{"formula": "AlPtTiLi", "sg": "F-43m", "xc": "HSE06 hybrid DFT", "remark": "doubtful", "directional harmonic mean hole mass ⟨1/m_h*⟩⁻¹ [mₑ]": 1.064}
{"formula": "LiYPtPb", "sg": "F-43m", "xc": "r2SCAN meta-GGA", "directional harmonic mean hole mass ⟨1/m_h*⟩⁻¹ [mₑ]": 0.186}